Q: What does PBE give for VSnSe₄ [P3m1, no. 156] (-3% biaxial strain in the (0001) plane)?
A: The total magnetic moment per atom is 0.18 Bohr magnetons per atom.

Q: What does BLYP give for MnZn [Pm3̄m, no. 221]?
A: The calculated band gap is 0.00 eV.

Task: estimate the PBE result for PbHg₂SSe₂ [P3̄m1, no. 164].
Answer: DOS within ~0.2 eV of E_F 0.169 states/eV per atom

Task: estimate the PET-OMat-S (machine-learned potential) result for Sc2ZnPb [P4/mmm] (+3% uniaxial strain along [100]).
Answer: strain energy E_s 0.823 meV atom⁻¹ and σ (uniaxial, tension positive) 0.296 GPa

Task: estimate the MACE-MPA-0 (machine-learned potential) result for Ta₂WN₃ [P6̄2m, no. 189].
Answer: lowest zone-centre optic mode frequency (negative when imaginary) 54.41 cm-1

Q: What does PBE give for Hf₂N [P4₂/mnm, no. 136] (+2% biaxial strain in the (001) plane, other dimensions held)?
A: The calculated band gap is 0.00 eV.

Q: What does PBEsol give for SrCaPb₂O₆ [P4/mmm, no. 123] (on the lattice of SrCaZr2O6)?
A: The DOS within ~0.2 eV of E_F is 0.051 states/eV per atom.

Task: estimate the PBE+D3 result for GeSi3O8 [P312] (P312 order with 38% unlike pairs) (remark: doubtful: it includes the strain energy of another functional's geometry).
Answer: E_f -2.53 eV per atom

Q: What does MACE-MPA-0 (machine-learned potential) give for Cu₂GaAlO₄ [P3̄m1, no. 164]?
A: The C44 is 35.18 GPa.

Q: What does PBE give for TaW₂ [Fmmm, no. 69] (-2.4% biaxial strain in the (001) plane) (remark: without LO-TO splitting)?
A: The highest optical phonon frequency at Γ is 188 cm-1.

Q: What does PBE give for In₂GaN₃ [Cm, no. 8]?
A: The distance from gallium to the closest atom in its first coordination shell is 1.966 Å and the largest Ga–ligand distance in the first coordination shell is 2.040 Å.

Q: What does LDA give for CuGaO₂ [P3m1, no. 156] (remark: doubtful: it relaxed to a cell whose proportions differ from the given one's by over 8%)?
A: The DOS within ~0.4 eV of E_F is 0.368 states/eV per atom.

Task: estimate the PBE result for YBaCuMnO₅ [P4mm, no. 99].
Answer: total magnetic moment per atom 0.41 Bohr magnetons per atom

Q: What does PBEsol give for TiTaC₂ [R3̄m, no. 166] (+2% uniaxial strain along [0001], other dimensions held)?
A: The avg. NN distance r_NN is 2.196 Å, the distance from tantalum to the closest atom in its first coordination shell is 2.213 Å and the largest Ta–ligand distance in the first coordination shell is 2.213 Å.

Q: What does PET-OMAD-S (machine-learned potential) give for RuGe [Pm3̄m, no. 221]?
A: The average volume per atom is 13.5 Å3/atom.

Q: What does SCAN give for In2Ga3AlP6 [Cm]?
A: The CBM effective mass is 0.18 m₀.